With OFR2, we obtain for Au incorporated on the Pd sublattice (next to 4 Ag and 8 Pd) in HfPd6Ag in P4/mmm (1-in-24 replacement) a substitution energy of -0.25 eV.
Calculations on a neutral H interstitial in NaFeS2O8 in C2/m (36-atom cell) with r²SCAN+rVV10 (remark: not the ground state) yield a net spin moment of the cell of 14 μB and a largest spin moment on one atom of 3.937 μB.